Simulation summary

LaAl2Ge2 (lanthanum aluminum germanide) (P-3m1), element: Ge by PBEsol, harmonic => 1D u_rms (Ge, 298 K, PBEsol) 0.088 angstrom